formula  space group  case  functional  remark  result
hydroxylated rutile SnO₂(110) with 4.7 terminal OH and 4.7 μ-OH per nm²  -  reaction O-GaCl2* + H2O → O-GaCl(OH)* + HCl (co-reactant's ligand exchange; following O-H* + GaCl3 → O-GaCl2* + HCl; the grafted Ga is bonded to one O and one OH of the surface), 1.29 nm² supercell  transition-state theory on HSE06-D3(BJ)//r²SCAN+rVV10  r2SCAN+rVV10 missed its lab check on barriers; sensitive to the slab's thickness; the products lie above the transition state  log10 k (s⁻¹) for barrier crossing from the adsorbed state, 300 °C 4.7; log10 k (s⁻¹) for barrier crossing from the adsorbed state, 400 °C 6.0
hydroxylated monoclinic HfO2(001), with 7.6 bridging OH per nm², then modified (OH replaced by Br: 0.9 per nm²)  -  recoil ejection of HfBr from the surface, whole HfBr group kicked along the outward surface normal, 6 Hf–O bonds to the surface, group's Hf atom 2.44 Å below the topmost atom, 1.06 nm² cell, 0 K  RPBE on r²SCAN geometries  not checked against measurements  frozen-geometry removal energy E_rem of neutral HfBr 18.82 eV
hexagonal tantalum nitride TaN  P6̄m2  suspended (0001)-oriented film, 1.3 nm in thickness,, thickness 9 atomic layers, two Ta-terminated surfaces, plus an ordered top-side H adlayer, areal density 6.7 at./nm², T = 300 K, I ∥ [11̄00]  r2SCAN  not checked against measurements; a slightly lower magnetic state may exist  ballistic electrical conductance per unit transverse length 4.86 G₀/nm; ballistic Landauer conductance per cross-sectional area G/A 0.290 ×10¹⁵ S/m²; specific ballistic conductance (G/A) divided by its bulk value 8.11; fraction of bulk conductivity at the same constant scattering time 6.62
Mn on the Ni site at the (111) twin boundary in MnP-type NiSi  -  solute swapped for a Ni atom 2.5 Å from the plane of the boundary, one per 1.14 nm² of boundary area  r2SCAN  not checked against measurements  segregation energy E_seg (zero: solute substituting in bulk NiSi, negative: bound) -0.02 eV
cubic PtAl₂ intermetallic  Fm3̄m  Arᵢ migration, host Pt pushed off its site and replaced by Ar in the relaxed initial state  PBEsol on rescaled r²SCAN geometries  not checked against measurements; the lowest interstitial has a host atom off its site, which may take a high barrier to reach; in the undisturbed crystal it would dissolve less, bind to vacancies much more strongly and perhaps move faster; reaching this path from the most stable site may cost more  3D migration energy barrier E_m without zero-point correction 1.64 eV
wurtzite Al₀.₆₇Sc₀.₃₃N(0001) capacitor with short-circuited Mo(110) electrodes  -  8 cation planes thick, ordered alloy with zigzag chains of the rarer cation, bcc Mo strained to fit the film, abrupt single-domain model, with Nb in place of the metal of the electrode's first plane at its top interface, polarized toward the top interface  RPBE on r²SCAN+rVV10 geometries  not checked against measurements  change of the top interface's conduction-band barrier relative to the unmodified interface -0.06 eV
clean RuAl(110)  -  surface Ru atom (bonded to H, 6 Al and 4 Ru; level with the adsorbate-free surface's top heavy atom) beside intact adsorbed (2,4-dimethylpentadienyl)(ethylcyclopentadienyl)ruthenium, coverage = 1.00/nm2  PBEsol ΔSCF on r²SCAN+rVV10 geometries  its lab check passed, but had no case like this; partly dissociated, with a bond stretched by over 18%; its calibration, in a metal, may not carry over  Ru 3d5/2 BE (vs. E_F, one-point calibration to experiment) 278.50 eV
bare β-Mo₂N(001)  -  ordered monolayer of the phosphonic acid C4H11O3P (R-PO(OH)2 → RPO3H* + ½ H2, R = butyl), 3.69 molecules/nm², 2 per cell  BEEF-vdW on rev-vdW-DF2 geometries  this kind of calculation missed its lab check; r2SCAN+rVV10's magnetism here may be an artefact; such changes were mostly too negative; protons moved, so the layer isn't quite the equation's product  ΔΦ -0.87 eV